First-principles data

At the MACE-MPA-0 (machine-learned potential) level, Zn2InNO2 (Cmc21) (remark: without LO-TO splitting) shows a highest optical phonon frequency at Γ of 538 cm^-1.

According to PBEsol, Cr₃Al (Pm-3n) (fixed Cr₃Si cell) (remark: without LO-TO splitting) has a highest optical phonon frequency at Γ of 460 cm^-1.

At the PBEsol level, MgGe₂Zn₂O₅ (R3m) shows a heat of formation of -1.3 eV per atom.

According to r2SCAN, Zn₃Te₂Se (Immm) (remark: without LO-TO splitting) has a highest optical phonon frequency at Γ of 141 cm^-1.